orthorhombic CuCoSnSe₄ (copper cobalt tin selenide) (space group Imma, No. 74), biaxial ε∥ = +2%, (001) plane by SCAN+rVV10 => computed smallest direct gap 0.402 eV
orthorhombic Y₂FeC (yttrium iron carbide) (space group Immm, No. 71), biaxial ε∥ = -0.5%, (001) plane by PBEsol => electronic density of states near the Fermi level (within about 0.2 eV) 0.797 states/eV per atom, average band velocity magnitude at EF 3.000 10⁵ m/s, spin polarization ratio near the Fermi energy 6.87 %, maximum local spin moment 0.824 Bohr magnetons, E(ε) − E(0) 0.699 meV/atom, avg. in-plane stress (+ = tension) -1.121 GPa
fcc Rn by HSE12+SOC => lowest photon energy hν with α ≥ 10 μm⁻¹ 6.066 eV, optical reflectivity at a wavelength of 589 nm 6.183 %, refractive index at 589 nm 1.662, imaginary refractive index (589 nm) 0.000, refractive index at 193 nm 2.103, imaginary refractive index (193 nm) 0.198
tetragonal Ta₆TiRu intermetallic (space group I4/mmm, No. 139) by PBEsol => electronic density of states near the Fermi level (within about 0.2 eV) 1.023 states/eV per atom